Bi2PdO4 (P4/ncc) by r²SCAN → mean electron effective mass 0.69 electron masses
NiSb₂F₈·6H₂O (P2₁/c) by r²SCAN+U+rVV10 → mean electron effective mass 24.00 electron masses
Zn₃SbBr₃ (Pm) by r²SCAN + SOC → valence spin splitting 0.00 meV, valence spin splitting coefficient α 0.36 eV Å, conduction spin splitting 0.00 meV, conduction spin splitting coefficient α 0.24 eV Å
WPd6Pt2 (C2/m) by r²SCAN → bulk modulus 222 GPa
La₂Pt₃AgAs₄ (P-4m2) by r²SCAN → permittivity at 633 nm (ε1) 5.5, permittivity at 633 nm (ε2) 14
Sc₂PdZn (P4/mmm) by r²SCAN → absorption of a small sphere in water (400 to 700 nm) 25 μm²/μm³, absorption of a small sphere in water (700 to 1350 nm) 7.1 μm²/μm³
ZrSeS₂ (P2₁/m) by r²SCAN+rVV10 → elastic constant (C44) 19.0 GPa, elastic constant (C55) 10.7 GPa, elastic constant (C66) 32.8 GPa, elastic constant (C15) 0.1 GPa, elastic constant (C25) 1.0 GPa, elastic constant (C35) 2.6 GPa
cubic CsSnCl3 (Pm-3m) by r²SCAN+rVV10 shifted to the HSE06 gap → direct absorption at 589 nm 8.4 per μm, efficiency of an ideal solar cell 0.5 μm thick by direct absorption 32.0 %